Zr2MnIr2CuAl2 (P-4m2), Pt(Ir) (site 1 of 2), sublattice concentration 1/8 by r2SCAN → density of states within about 0.4 eV of the Fermi energy 0.406 states/eV per atom
Ta2MoZn (P4/mmm), Ga substituting for Zn, 1 in 8 by r2SCAN → density of states within about 0.4 eV of the Fermi energy 0.433 states/eV per atom
Nb2Mo (I4/mmm), (001) facet, 19.4 Å thick film by MACE-MPA-0 (machine-learned potential) → surface energy 2.08 J m⁻²
Ti2AgAl3 (P3m1), (11-20) facet, 8.7 Å thick film by HSE06 → density of states within about 0.2 eV of the Fermi energy 0.434 states/eV per atom
ScZrN2 (R-3m), (11-20) facet, 6.4 Å thick film by HSE06 (remark: doubtful: it includes the strain energy of another functional's geometry) → surface energy 3.04 J m⁻²
In2Al3GaTe5Se (Cm) by LDA (remark: doubtful: it includes the strain energy of another functional's geometry) → formation energy from the elements -0.36 eV/atom
Ga2B5N6P (R3m), C(N) (site 1 of 6), with 16.7% carbon by LDA → density of states within about 0.4 eV of the Fermi energy 0.119 states/eV per atom
MgNiSi3 (C2/m), Cu(Ni), sublattice concentration 1/10 by HSE06 → density of states within about 0.4 eV of the Fermi energy 0.193 states/eV per atom
Hf3CuC (Cmcm), (110) facet, 12.6 Å thick film by BEEF-vdW → density of states within about 0.2 eV of the Fermi energy 0.649 states/eV per atom
Al3Ga3PAs5 (R3) by r2SCANh → computed electronic band gap 1.81 eV
VRuAg2 (P4/nmm) by PBEsol → B_0 157 GPa
TiO2-II (Pbcn), La substituting for Ti, 1 in 8 by r2SCAN+D3(BJ)-ATM → total spin moment per cell 1 μ_B, largest single-site spin moment (m_max) 0.356 μ_B